Calculated properties

aqueous species Ti(C2H3O2)2(OH)3⁻, distorted octahedral, singlet, ligand bound by 3 carboxyl O; ligand, in any protonation state: acetate
functional: ωB97M-V/SMD//B3LYP-D4 with no outer waters
Ti charge in Knizia's intrinsic atomic orbital scheme: 1.48 e
mean intrinsic atomic orbital charge per acetate ligand: -0.62 e
IAO charge per coordinated OH group (avg.): -0.41 e
partial charge on the most positive H atom from intrinsic atomic orbital analysis: 0.406 e